Compound  Space group  System  Theory  Remark  E_form [eV per atom]  experiment
Pb4HgS3Se2  I4mm  -  PBEsol  -  -0.44  -
antimony telluride (Sb2Te3)  #167  -  HSE06  doubtful: it includes the strain energy of another functional's geometry  -0.01  Sb2Te3 (rhombohedral, R-3m): formation enthalpy -56.5 kJ/mol (298 K)
Ru2LaGeSi  #107  -  r2SCAN  -  -0.85  -
TaTi3C2V2  #25  -  r2SCAN  -  0.12  -
CrPdSe4  #10  -  r2SCAN  doubtful: it includes the strain energy of another functional's geometry  -0.47  -
Al6Zn2Mn  #190  -  SevenNet-l3i5 (machine-learned potential)  -  -0.11  -
In4Cu6AgAu  #156  -  r2SCAN  -  0.04  -
AgCuN2C2O2  #2  P-1 configuration, 0% heteroatomic pairs  LDA  doubtful: it includes the strain energy of another functional's geometry  0.19  -
TiNb2NiSi4  Pm  -  SevenNet-l3i5 (machine-learned potential)  -  -0.51  -
BiCuRb5P  #160  -  SevenNet-l3i5 (machine-learned potential)  -  -0.25  -
Ir2MnGa  #123  -  WC  doubtful: it includes the strain energy of another functional's geometry  -0.28  -
KAsSeTe  #160  -  PBEsol  -  -0.48  -
GaTlSTe  #156  -  r²SCAN+rVV10  doubtful: it includes the strain energy of another functional's geometry  -0.30  -
MnNb7  #139  -  HSE06  -  0.22  -
Bi2Ga5AsSb2  #119  -  HSE06  doubtful: it includes the strain energy of another functional's geometry  -0.18  -
Sn3Nb2S3Se7  #156  -  rev-vdW-DF2  -  -0.56  -
PbV12As3  #202  -  r2SCAN  -  -0.34  -
C24H14N2O2Te2  P21/c  -  r²SCAN+D3(BJ)  -  -0.02  -
AuCu4Mg3Zn  Fmm2  -  PBEsol  -  -0.12  -
ZrMo3Se8  R-3m  -  rev-vdW-DF2  -  -0.63  -
NbTlNa2O4  #121  -  PBEsol  -  -2.00  -
CdHgSe2  P-4m2  -  PBEsol  -  -0.38  -
Bi3Sb2Te2  #12  -  PBEsol  -  -0.02  -
C8H18N2Te4  #12  -  rVV10  -  0.01  -